DFT results

oxygen vacancy (V_O) close to the interface between amorphous SiO<sub>2</sub> and amorphous InGaZnO<sub>4</sub> (model 2), 2.3 Å into the amorphous InGaZnO4 from interface 1
functional: HISS
remark: one site in one model; shallow levels aren't counted; the defect moves or rebonds away from this site; a lower structure may be missing
only stable charge state within the gap of amorphous InGaZnO<sub>4</sub>: 2 e

V_O with added F near the a-Al<sub>2</sub>O<sub>3</sub>/a-InGaZnO<sub>4</sub> interface, 2.0 Å into the amorphous Al2O3 from interface 1
functional: DFT-r2SCAN
remark: one site in one model; shallow levels aren't counted
only stable charge state within the gap of amorphous InGaZnO<sub>4</sub>: 1 e